Calculated properties

Within PBEsol on HSE06 geometries, a W-on-Ga substitution in β-gallium oxide (space group No. 12) (charge 0, spin 3/2, on the Ga site with 6 O at a mean 2.00 Å, about Cs symmetry, nucleus: Ga with 4 O at 1.83 to 1.87 Å, 3.33 Å from the atom with the most spin) is found to have a quadrupole coupling eQVzz/h of ⁶⁹Ga of 19.0 MHz and a net spin on the atom (in its Voronoi cell) of 0.005 electrons. Within LAK on r2SCAN geometries, an O atom (of a hydroxyl; neighbours Zn at 2.00 Å (which has 4 O), Zn at 2.05 Å (3 O), Zn at 2.05 Å (6 O); H at 0.980 Å; 0.98 Å from the defect) at interstitial H (charge -1; as a hydroxyl; nearest metals Zn at 2.5 Å, Zn at 2.5 Å, Zn at 2.7 Å, Ga at 2.8 Å and In at 3.1 Å) in amorphous oxide with a metal composition of In:Ga:Zn = 1:1:2 (remark: such values missed their lab check; a learned potential made the glass; it may ionize in a larger cell; metals trap two of the electrons, and in HSE06 such forms are almost never as stable as charge +1; includes a lasting rearrangement of the glass) is found to have a quadrupole coupling C_Q of ¹⁷O of -5.35 MHz and a field-gradient asymmetry η of 0.46. Within HSE06, a Sn-on-Cd substitution in zinc-blende cadmium telluride (energetically preferred configuration in each charge state) (remark: not checked against measurements) is found to have an isotropic principal value of the elastic dipole (positive if it expands the crystal) (charge 0) of 5.1 eV. Within RPBE, Ni impurity at the hcp Ru (202̄1)[12̄10] symmetric tilt GB (with 1.39 solute atoms per square nanometre) (remark: the same calculation in r2SCAN missed its lab check) is found to have a segregation energy from its most stable site in bulk Ru (negative if bound) (most stable site) of -0.37 eV. Within r2SCAN, wurtzite GaN with 8.33% Mg and 8.33% Si on the cation sublattice ((0001) film, +2% biaxial strain, one Ga₄₀Mg₄Si₄N₄₈ SQS) (remark: not checked against measurements) is found to have a longitudinal sound speed along c at open circuit of 7.97 km/s. An O atom (neighbours Ga at 1.82 Å (which has 4 O), In at 2.08 Å (4 O), In at 2.17 Å (5 O); 2.42 Å from the defect) at an O vacancy (charge +2; the missing O was bonded to 3 In and 1 Ga; nearest metals Ga at 2.2 Å, In at 2.3 Å, In at 2.8 Å and Ga at 3.9 Å) in amorphous oxide with a metal composition of In:Ga:Zn = 10:1:1 was studied in LAK ΔSCF on r2SCAN geometries (remark: not checked against measurements; a learned potential made the glass; includes a lasting rearrangement of the glass; without the cell's charged background, about 0.2 eV higher per unit of positive charge), where its core-level O 1s binding-energy shift (relative to its element's mean in the defect-free film) equals 0.65 eV. Within LAK on r2SCAN geometries, an O atom (bonded to 4 Zn at 1.98 to 2.01 Å) in a-GaZnO (Ga:Zn = 1:5) (defect-free, melt-quenched sample 6) (remark: such values missed their lab check; a learned potential made the glass) is found to have a quadrupole coupling C_Q of ¹⁷O of -1.61 MHz. the gas-phase protolysis TaH2Cp2I + HI → TaHCp2I2 + H2 was studied in ωB97X-D3(BJ), where its activation entropy at 298 K and 1 bar (from separated reactants, singlet path) equals -133.3 J/(mol K) and its zero-point contribution to the activation enthalpy (from separated reactants, singlet path) equals 2.2 kJ/mol.